Simulation summary

At the r²SCAN level, Ga5Zn2Sc5 [#71] shows a 3d orbital population per Sc atom (occupied states) of 1.9, an occupied Sc 3d band center relative to the Fermi level of -1.74 eV, a 3d orbital population per Zn atom (occupied states) of 9.9, an occupied Zn 3d band center relative to the Fermi level of -7.75 eV, a 4s orbital population per Ga atom (occupied states) of 1.2 and an occupied Ga 4s band center relative to the Fermi level of -6.81 eV.